Simulation summary

Q: What does r2SCAN give for a (110)-oriented surface of spinel Ga₂O₄Zn?
A: The surface energy per unit area is 1.65 J m⁻².

Q: What does r2SCAN give for a (010)-oriented surface of LaIr intermetallic (Cmcm, #63)?
A: The surface energy per unit area is 0.78 J m⁻².

Task: estimate the r2SCAN result for a (010)-oriented surface of ZrGa intermetallic (Cmcm, #63).
Answer: surface energy per unit area 1.52 J m⁻²

Q: What does r2SCAN+rVV10 give for the (0001) surface of PbCdTe2 (R-3m)?
A: The surface energy per unit area is 0.45 J m⁻².

Task: estimate the r2SCAN result for a (121)-oriented surface of SrAg₂ intermetallic (Imma, #74).
Answer: surface energy per unit area 0.63 J m⁻²

Q: What does r2SCAN give for the (10-17) surface of Ta2Cr2C3 (R-3m)?
A: The surface energy per unit area is 1.76 J m⁻².

Q: What does r2SCAN+rVV10 give for a (011̄2)-oriented surface of rubidium copper selenide (Rb₃CuSe₂) (R3̄c, #167)?
A: The surface energy per unit area is 0.32 J m⁻².

Q: What does r2SCAN give for a (100)-oriented surface of GeLa₈O₂₆Si₅Sr₂ (P1, #1)?
A: The surface energy per unit area is 0.94 J m⁻².

Task: estimate the r2SCAN result for the (01-12) surface of MgHf(SO4)3 (R3c) (remark: may be polar).
Answer: surface energy per unit area 0.70 J m⁻²

Q: What does r2SCAN+rVV10 give for a (112)-oriented surface of Ag₂CuSbTe₄ (I4̄2m, #121)?
A: The surface energy per unit area is 0.36 J m⁻².

Task: estimate the r2SCAN+rVV10 result for a (101̄)-oriented surface of mercury zinc nickel telluride (Hg₈Zn₃NiTe₁₂) (P1, #1) (remark: may be polar).
Answer: surface energy per unit area 0.40 J m⁻²

Q: What does r2SCAN+rVV10 give for a (103)-oriented surface of Ag₂GeMgTe₄ (I4̄, #82)?
A: The surface energy per unit area is 0.46 J m⁻².